Simulation summary

Crystal	Theory	Remark	Result
SnO₂(100) covered by Na₂PtO₂(001), coincidence cell 2	r2SCAN+rVV10	-	work of separation 1.76 J/m²; shortest distance across 2.22 Å; interface dipole -4.45 eV
Sr(0001) on top of KCl(100)	r2SCAN+rVV10 with HSE06 band edges	this method failed a lab check: a barrier's change between two metals on one substrate	electron barrier 0.724 eV; hole barrier 5.87 eV
BP(110) covered by Hf₂Si(211)	r2SCAN+rVV10	-	shortest distance across 2.04 Å; interface dipole -1.09 eV
monolayer MoSe2 on IrO2(110)	r2SCAN+rVV10 with HSE06 band edges	this method failed a lab check: a barrier's change between two contacts, against spectra	electron barrier 1.47 eV; hole barrier 0.331 eV
ThOS(001) covered by Ba₃Nb₂O₈(011̄2)	r2SCAN+rVV10	-	work of separation 0.932 J/m²; shortest distance across 2.37 Å; interface dipole -2.17 eV
NiSb(0001) covered by AuZn(111)	r2SCAN+rVV10	-	shortest distance across 2.47 Å
Zr₅Al₃C(101̄1) covered by Na(110), coincidence cell 3	r2SCAN+rVV10	-	work of separation 1.19 J/m²; shortest distance across 2.53 Å; contact potential -0.815 eV
BeO(101̄0) covered by ZrAl₃(001)	r2SCAN+rVV10	this method failed a lab check: work of separation	work of separation 0.788 J/m²
CoSi₂(110) covered by YIr₂(110)	r2SCAN+rVV10	-	work of separation 4.78 J/m²; shortest distance across 2.35 Å; contact potential -0.485 eV
Pna21 BeSiN2(010) on P42/mnm SnO2(100), fit 2	r2SCAN+rVV10	-	work of separation 2.21 J/m²; shortest distance across 1.57 Å; interface dipole -0.457 eV
CuInSe₂(110) covered by hexagonal CuAlO₂(101̄0)	r2SCAN+rVV10	-	work of separation 0.511 J/m²; shortest distance across 1.99 Å; interface dipole -0.623 eV
trigonal SiO₂(101̄0) covered by Si₂N₂O(110)	r2SCAN+rVV10	-	shortest distance across 1.62 Å